[DFT-PBEsol] tetragonal Nb2Co (I4/mcm, no. 140), +3% isotropic strain within the (110) plane: average volume per atom = 15.4 Å^3/atom
[DFT-r2SCAN] Nb3Ru (Fm-3m), at 10 GPa: lowest zone-center optical phonon frequency (negative if imaginary) = 211.6 1/cm
[DFT-HSE06] monoclinic V3S5Se (Cm, no. 8) (remark: doubtful: it includes the strain energy of another functional's geometry): heat of formation = -0.91 eV/atom
[SCAN] Y3CuGa2Al3 (P-62m): near-Fermi-level density of states (DOS, window half-width ≈ 0.2 eV) = 0.397 states/eV per atom